DFT results

1. [Sc(HPO4)(H2O)5]⁺ cation in water, pentagonal bipyramidal, singlet, ligand bound by 2 phosphoryl O, protonated at phosphoryl O; ligand, in any protonation state: phosphate: B3LYP-D4/C-PCM with no outer waters bond length from Sc to the ligand's phosphoryl O 2.122 Å, length of the shortest Sc–OH₂ bond 2.176 Å, max. scandium–water bond length r(Sc–O_w) 2.250 Å